Computed values

Within DFT-r2SCAN, NiPt4Zn3 (I4/mmm) (remark: the magnetic order is undecided) is found to have a magnetization M of 0.00 μ_B/atom.

Within r2SCANh, Mg2ZnTe3 (Cc) is found to have a magnetization M of 0.00 μ_B/atom.

Within r2SCAN+rVV10, Cs2AsCl5 (I4mm) is found to have a magnetization M of 0.00 μ_B/atom.

Within r2SCAN+rVV10, Mg2In2Te2Se3 (P-3m1) is found to have a magnetization M of 0.00 μ_B/atom.